We ran r2SCAN on Nb12GaSn3 [Pmmm] and found that its states at the Fermi level is 1.47 per eV per atom.

We ran r2SCAN on Ba2(TeO2)(TeO3) [Pm] and found that its hole mass (along a) is 0.47 m_e, its hole mass (normal to the ab plane) is 3.5 m_e and its hole mass (along b) is 4.3 m_e.

We ran r2SCAN on Ba2InHfO6 [Fm-3m] and found that its magnetisation is 0.078 T and its spin polarisation at Fermi level is -99 %.

We ran r2SCAN+U on La5NiFe4O15 [C2/m] and found that its magnetisation is 0.039 T and its spin polarisation at Fermi level is 85 %.